The reaction Si2H6(g) → Si2H5* + H* (dissociative adsorption) at the two atoms of one dimer (bare Si and bare Si) on clean silicon (001) 2×1 surface with one germanium atom just beneath the site (2.36 nm² cell) was studied in transition-state theory on rev-vdW-DF2//r2SCAN+rVV10 (remark: r2SCAN+rVV10 missed its lab check on barriers), where its log10 of the rate of crossing the barrier in s⁻¹ (from the gas at 1 Torr, per free site, 400 °C) equals 3.3, its log10 of the rate of crossing the barrier in s⁻¹ (from the gas at 1 Torr, per free site, 600 °C) equals 2.9, its log10 of the rate of crossing the barrier in s⁻¹ (from the gas at 1 Torr, per free site, 800 °C) equals 2.6, its log10 of the rate of crossing the barrier in s⁻¹ (from the gas at 1 Torr, per free site, 1000 °C) equals 2.4, its log10 of the rate constant of crossing the barrier in s⁻¹ (from the adsorbed state, 400 °C) equals 9.9 and its log10 of the rate constant of crossing the barrier in s⁻¹ (from the adsorbed state, 600 °C) equals 10.3.

Within transition-state theory on rev-vdW-DF2//r2SCAN+rVV10, the reaction Si2H6(g) → Si2H5* + H* (dissociative adsorption; Si2H5 goes to the Ge atom and H to the Ga atom) at the two atoms of one dimer (bare Ge and bare Ga) on clean Ge(001)-2×1 (2.56 nm² cell) (remark: r2SCAN+rVV10 missed its lab check on barriers) is found to have a log10 of the rate of crossing the barrier in s⁻¹ (from the gas at 1 Torr, per free site, 300 °C) of -0.8, a log10 of the rate of crossing the barrier in s⁻¹ (from the gas at 1 Torr, per free site, 400 °C) of -0.4, a log10 of the rate of crossing the barrier in s⁻¹ (from the gas at 1 Torr, per free site, 500 °C) of 0.0, a log10 of the rate constant of crossing the barrier in s⁻¹ (from the adsorbed state, 300 °C) of 6.1, a log10 of the rate constant of crossing the barrier in s⁻¹ (from the adsorbed state, 400 °C) of 7.0 and a log10 of the rate constant of crossing the barrier in s⁻¹ (from the adsorbed state, 500 °C) of 7.7.

The etch step (*O)3Si(OH) + HF(g) → (*O)3SiF + H2O(g) (HF replacing OH, with a neighbouring group of the surface as the proton's relay) on α-quartz SiO2(10-10) with 7.6 vicinal silanols per nm² (1.31 nm² cell) was studied in transition-state theory on r2SCAN+rVV10 (remark: this method missed its lab check on barriers; a higher saddle may lie on the way), where its log10 of the rate of crossing the barrier in s⁻¹ (from the gas at 1 Torr, per free site, 250 °C) equals -6.7, its log10 of the rate of crossing the barrier in s⁻¹ (from the gas at 1 Torr, per free site, 600 °C) equals -3.1, its log10 of the rate constant of crossing the barrier in s⁻¹ (from the adsorbed state, 25 °C) equals -14.0, its log10 of the rate constant of crossing the barrier in s⁻¹ (from the adsorbed state, 250 °C) equals -2.7 and its log10 of the rate constant of crossing the barrier in s⁻¹ (from the adsorbed state, 600 °C) equals 3.3.

Within transition-state theory on ωB97M-V//r2SCAN+rVV10 with a CCSD(T) cluster correction, the etch step (*Si)2(*SiH)SiH + HF(g) → (*Si)2(*SiH)SiF + H2(g) (HF replacing H) on Si(100)-(2×1), with one H on each dimer atom (1.18 nm² cell) (remark: r2SCAN+rVV10 missed its lab check on barriers) is found to have a log10 of the rate of crossing the barrier in s⁻¹ (from the gas at 1 Torr, per free site, 25 °C) of -20.4, a log10 of the rate of crossing the barrier in s⁻¹ (from the gas at 1 Torr, per free site, 250 °C) of -10.2, a log10 of the rate of crossing the barrier in s⁻¹ (from the gas at 1 Torr, per free site, 600 °C) of -4.7, a log10 of the rate constant of crossing the barrier in s⁻¹ (from the adsorbed state, 25 °C) of -14.0 and a log10 of the rate constant of crossing the barrier in s⁻¹ (from the adsorbed state, 250 °C) of -2.8.

Within transition-state theory on r2SCAN+rVV10, the etch step (*Ge)2(*GeH)GeF + HCl(g) → (*Ge)(*GeH)GeClF + *GeH (HCl breaking the Ge-Ge back bond) on Ge(100)-(2×1), with one H on each dimer atom (1.28 nm² cell) (remark: this method missed its lab check on barriers) is found to have a log10 of the rate of crossing the barrier in s⁻¹ (from the gas at 1 Torr, per free site, 25 °C) of -14.9, a log10 of the rate of crossing the barrier in s⁻¹ (from the gas at 1 Torr, per free site, 250 °C) of -7.2, a log10 of the rate of crossing the barrier in s⁻¹ (from the gas at 1 Torr, per free site, 600 °C) of -3.0, a log10 of the rate constant of crossing the barrier in s⁻¹ (from the adsorbed state, 25 °C) of -11.8, a log10 of the rate constant of crossing the barrier in s⁻¹ (from the adsorbed state, 250 °C) of -1.3 and a log10 of the rate constant of crossing the barrier in s⁻¹ (from the adsorbed state, 600 °C) of 4.2.

The ligand transfer F* + SiBr4 → Br* + SiFBr3, which hands Br to a top Hf atom (originally bonded to 5 F and 1 O) on amorphous HfO$_2$ (6.7 F nm⁻²) (1.19 nm² cell) was studied in transition-state theory on r2SCAN+rVV10 (remark: this method missed its lab check on barriers; a higher saddle may lie on the way; one patch of a glass that a learned potential made; the barrier may be largely the molecule's release from another site; the surface is metastable, as it has a lower form), where its log10 of the rate of crossing the barrier in s⁻¹ (from the gas at 1 Torr, per free site, 150 °C) equals -1.7, its log10 of the rate of crossing the barrier in s⁻¹ (from the gas at 1 Torr, per free site, 250 °C) equals -1.4, its log10 of the rate of crossing the barrier in s⁻¹ (from the gas at 1 Torr, per free site, 350 °C) equals -1.2, its log10 of the rate constant of crossing the barrier in s⁻¹ (from the adsorbed state, 150 °C) equals 1.6, its log10 of the rate constant of crossing the barrier in s⁻¹ (from the adsorbed state, 250 °C) equals 3.5 and its log10 of the rate constant of crossing the barrier in s⁻¹ (from the adsorbed state, 350 °C) equals 4.8.

Within transition-state theory on rev-vdW-DF2//r2SCAN+rVV10, the ligand transfer F* + GeCl4 → Cl* + GeFCl3, which hands Cl to a top Al atom (originally bonded to 5 F) on 5-coordinate surface site on α-AlF$_3$(01$\bar{1}$2) (1.92 nm² cell) (remark: r2SCAN+rVV10 missed its lab check on barriers; a lower path may exist; the products lie above the transition state) is found to have a log10 of the rate of crossing the barrier in s⁻¹ (from the gas at 1 Torr, per free site, 150 °C) of 0.2, a log10 of the rate of crossing the barrier in s⁻¹ (from the gas at 1 Torr, per free site, 250 °C) of 0.2, a log10 of the rate of crossing the barrier in s⁻¹ (from the gas at 1 Torr, per free site, 350 °C) of 0.3, a log10 of the rate constant of crossing the barrier in s⁻¹ (from the adsorbed state, 150 °C) of 6.2, a log10 of the rate constant of crossing the barrier in s⁻¹ (from the adsorbed state, 250 °C) of 7.3 and a log10 of the rate constant of crossing the barrier in s⁻¹ (from the adsorbed state, 350 °C) of 8.0.

The ligand transfer F* + SOCl2 → Cl* + SOFCl, which hands Cl to a top Zn atom (originally bonded to 4 F and 1 O) on fluorinated wurtzite ZnO(10-10), with 11.9 F per nm² (1.34 nm² cell) was studied in transition-state theory on ωB97M-V//r2SCAN+rVV10 (remark: r2SCAN+rVV10 missed its lab check on barriers; the products lie above the transition state; the surface is metastable, as it has a lower form), where its log10 of the rate of crossing the barrier in s⁻¹ (from the gas at 1 Torr, per free site, 150 °C) equals -2.8, its log10 of the rate of crossing the barrier in s⁻¹ (from the gas at 1 Torr, per free site, 250 °C) equals -2.2, its log10 of the rate of crossing the barrier in s⁻¹ (from the gas at 1 Torr, per free site, 350 °C) equals -1.7, its log10 of the rate constant of crossing the barrier in s⁻¹ (from the adsorbed state, 150 °C) equals 3.5, its log10 of the rate constant of crossing the barrier in s⁻¹ (from the adsorbed state, 250 °C) equals 5.2 and its log10 of the rate constant of crossing the barrier in s⁻¹ (from the adsorbed state, 350 °C) equals 6.4.